Computed values

vdW-DF gives monoclinic SSe4TeW3 [Cm] (remark: doubtful: it includes the strain energy of another functional's geometry) a mixing energy relative to W3Se5Te and W3S5Te in the Cm structure of 2.294 meV per atom.